Calculated properties

Ga2PdPtLa(100) surface [#129], d_slab = 8.6 Å / PBEsol / density of states within about 0.2 eV of the Fermi energy: 0.659 states/eV per atom
InY5Te4, film with its surfaces parallel to the (001) planes, thickness ≈ 9 Å, indices referred to the ordered cell, Al substituted for the outermost In / BEEF-vdW / density of states within about 0.2 eV of the Fermi energy: 0.425 states/eV per atom
GaCu2Ca2, film with its surfaces parallel to the (100) planes, thickness ≈ 8 Å, Cd substituted for the outermost Ca / HISS / density of states within about 0.2 eV of the Fermi energy: 0.442 states/eV per atom
PtTiSi2(010) surface [#31], d_slab = 5.6 Å / r²SCAN / density of states within about 0.2 eV of the Fermi energy: 0.656 states/eV per atom
MgScAu2, (110) film, about 9 Å thick, with Zn for the outermost Au / HSE06 / density of states within about 0.2 eV of the Fermi energy: 0.517 states/eV per atom
TaPt2, (001) film, about 10 Å thick / LDA / density of states within about 0.2 eV of the Fermi energy: 0.588 states/eV per atom
GaAu2Mn(110) surface [#225], d_slab = 8.9 Å / optPBE-vdW / density of states within about 0.2 eV of the Fermi energy: 0.499 states/eV per atom / spin polarisation near the Fermi level: -25.94 % / largest on-site spin moment: 4.024 μ_B
Ni6HfSi6(10-11) surface [#191], d_slab = 11.1 Å / r²SCAN / density of states within about 0.2 eV of the Fermi energy: 0.543 states/eV per atom
TaBa2S2Se2(100) surface [#139], d_slab = 9.5 Å / HSEsol / density of states within about 0.2 eV of the Fermi energy: 0.215 states/eV per atom
Pt4Rh(10-11) surface [#166], d_slab = 9.5 Å / r2SCAN+SOC / density of states within about 0.2 eV of the Fermi energy: 1.608 states/eV per atom
Cu2Ge(001) surface [#129], d_slab = 11.9 Å / LDA (remark: doubtful) / density of states within about 0.2 eV of the Fermi energy: 0.391 states/eV per atom
Co3Fe4(0001) surface [#166], d_slab = 5.7 Å / PBEsol / density of states within about 0.2 eV of the Fermi energy: 0.519 states/eV per atom / largest on-site spin moment: 3.018 μ_B
SnAg2Ba2, film with its surfaces parallel to the (010) planes, thickness ≈ 13 Å, indices referred to the ordered cell, Zn substituted for the outermost Ag / r²SCAN / density of states within about 0.2 eV of the Fermi energy: 0.438 states/eV per atom
Ta4HfSi3(101) surface [#140], d_slab = 9.0 Å / HISS / density of states within about 0.2 eV of the Fermi energy: 0.331 states/eV per atom
Ag4AuPd(010) surface [#12], d_slab = 8.1 Å / optPBE-vdW / density of states within about 0.2 eV of the Fermi energy: 0.274 states/eV per atom
IrFe4(110) surface [#87], d_slab = 9.1 Å / HSE06 / density of states within about 0.2 eV of the Fermi energy: 0.309 states/eV per atom / spin polarisation near the Fermi level: -29.68 % / largest on-site spin moment: 3.368 μ_B